Task: estimate the r2SCAN+rVV10, against HSE06's band edges result for a tin dopant on a selenium site (Sn<sub>Se</sub>) in Zn<sub>2</sub>CdSe<sub>3</sub> (Cc).
Answer: defect's donor level, below the conduction-band bottom 1.06 eV, defect's acceptor level, above the valence-band top 1.37 eV, defect's deepest level, from the nearer band edge 1.01 eV, peak of the defect's emission 0.57 eV and defect's classical barrier to capture 0.17 eV

Q: What does r²SCAN give for AlZn<sub>2</sub>CaSi (I4mm)?
A: The volume is 18.5 Å³ per atom.

Task: estimate the r²SCAN result for TiDySi (P4/nmm).
Answer: shear modulus 59 GPa and Young's modulus 147 GPa

Task: estimate the r2SCAN, quasi-harmonic to first order result for calcite-type InBO<sub>3</sub>.
Answer: mean linear thermal expansion at 300 K by r2SCAN 4.9 10⁻⁶/K, mean linear thermal expansion from 300 to 1000 K by r2SCAN 6.2 10⁻⁶/K, mean Grüneisen parameter at 300 K by r2SCAN 0.96, thermal pressure coefficient at 300 K by r2SCAN 2.40 MPa/K, thermal expansion along a at 300 K by r2SCAN 1.2 10⁻⁶/K and thermal expansion along b at 300 K by r2SCAN 1.2 10⁻⁶/K

Q: What does r2SCAN+rVV10 give for Ni<sub>5</sub>Cr (C2/m)?
A: The mean surface energy of the equilibrium shape is 2.70 J/m², the share of the equilibrium shape on its main form of face is 35 %, the flatness of the equilibrium shape is 1.1, the elongation of the equilibrium shape is 1, the sphericity of the equilibrium shape is 0.94 and the formation energy of a 5 nm particle is 0.276 eV per atom.

Q: What does r²SCAN give for an OsTcHf<sub>2</sub>(210) slab (Fm-3m)?
A: The surface energy is 3.03 J/m².

Q: What does r2SCANh give for Sr16Y7Bi8GeO48 (P1)?
A: The energy of formation is -2.58 eV per atom.

Q: What does r²SCAN give for Mn<sub>4</sub>Dy<sub>3</sub>CaSi<sub>4</sub> (P4mm)?
A: The volume is 19.4 Å³ per atom.